CHGNet 0.3.0 (machine-learned potential) gives the (11-20) Ca₂N surface (R-3m, No. 166) (8.9 Å thick film) a surface energy of 0.59 J/m2.
MACE-MPA-0 (machine-learned potential) predicts that the (110) RuIrCo₃ surface (I4mm, No. 107) (5.5 Å thick film) has a surface energy of 2.60 J/m2.
As measured, Au (Fm-3m) has a mean surface energy of 1.37 J/m² (in ultra high vacuum or helium). EAM (force field) predicts that the (0001) 2H-Au surface (12.2 Å thick film) has a surface energy of 0.78 J/m2.
DFT (PBE) predicts that the (001) MnP-type CrP surface (5.9 Å thick film) has a surface energy of 2.10 J/m2.
optB88-vdW gives the (0001) ilmenite-type LiNbO₃ surface (14.2 Å thick film) (remark: doubtful: it includes the strain energy of another functional's geometry) a surface energy of 0.55 J/m2.
PBE+D3(BJ) gives the (11-20) CaGeSi surface (R3m, No. 160) (5.9 Å thick film) (remark: doubtful: it includes the strain energy of another functional's geometry) a surface energy of 1.08 J/m2.
DFT (PBEsol) gives the (110) surface of CoFe (Pm-3m) (5.9 Å film) a surface energy of 2.65 J/m2.
DFT (PBEsol) gives the (11-20) surface of YLuAsBi (R3m) (4.2 Å film) (remark: doubtful: it includes the strain energy of another functional's geometry) a surface energy of 0.98 J/m2.
PET-MAD-S 1.6 (machine-learned potential) gives the (11-20) surface of Nb2SC MAX phase (P63/mmc) (4.9 Å film) a surface energy of 2.01 J/m2.
DFT (PBE) predicts that the (10-11) surface of Ni2Cu3 (R-3m) (8.6 Å film) (remark: doubtful: it includes the strain energy of another functional's geometry) has a surface energy of 1.87 J/m2.
MACE-MPA-0 (machine-learned potential) predicts that the (110) ordered In₀.₅Ga₀.₅N surface (I-42d, No. 122) (6.8 Å thick film) has a surface energy of 1.36 J/m2.
RPBE+D3 predicts that the (11-20) InGaNSb surface (P3m1, No. 156) (5.8 Å thick film) (remark: doubtful: it includes the strain energy of another functional's geometry) has a surface energy of 0.41 J/m2.